Q: What does DD-RSH-CAM give for Al<sub>2</sub>S<sub>2</sub>SeTeZn (P1) (with the lattice vectors of ZnGa<sub>2</sub>S<sub>2</sub>TeSe)?
A: The calculated energy band gap is 3.32 eV.

Q: What does HSE06 give for CoIrOs<sub>4</sub>Si<sub>2</sub> (P-4m2) (with the lattice vectors of Mo<sub>4</sub>IrCoSi<sub>2</sub>)?
A: The calculated energy band gap is 0.00 eV.

Task: estimate the HSE06 result for Ir<sub>2</sub>Ti (Cmcm).
Answer: calculated energy band gap 0.00 eV

Task: estimate the HSE06 result for F<sub>5</sub>K<sub>2</sub>NaOZr (I4mm).
Answer: calculated energy band gap 6.73 eV

Q: What does HSE06 give for AsBa<sub>2</sub>SbSn (P2<sub>1</sub>/m)?
A: The calculated energy band gap is 0.25 eV.

Q: What does PBEsol+DMFT give for AuFe<sub>4</sub>Ti<sub>5</sub> (P4/mmm)?
A: The calculated energy band gap is 0.00 eV.

Q: What does evGW0@r²SCAN give for O<sub>3</sub>ScY (Pnma) (-1% [001] uniaxial strain)?
A: The calculated energy band gap is 7.17 eV.
Experimentally, O3ScY (amorphous) has a band gap of 6.0 eV (film).

Q: What does PBEsol give for Ni<sub>2</sub>O<sub>7</sub>V<sub>2</sub> (C2/c) (remark: not the ground state)?
A: The calculated energy band gap is 0.18 eV.